{"compound": "B2S6Sr3", "space_group": "No. 15", "system": "silicon at the boron position (SiB)", "method": "HSE06", "(0/1+) level relative to the valence band maximum [eV]": 1.85, "(0/1+) level's depth below the conduction band minimum [eV]": 1.45, "(1-/0) level relative to the valence band maximum [eV]": 2.20, "(1-/0) level's depth below the conduction band minimum [eV]": 1.10}
{"compound": "h-boron nitride", "system": "nickel at the boron position (NiB)", "method": "DD-RSH-CAM", "(1-/0) level relative to the valence band maximum [eV]": 2.75, "(1-/0) level's depth below the conduction band minimum [eV]": 3.99, "(2-/1-) level relative to the valence band maximum [eV]": 6.61, "(2-/1-) level's depth below the conduction band minimum [eV]": 0.12}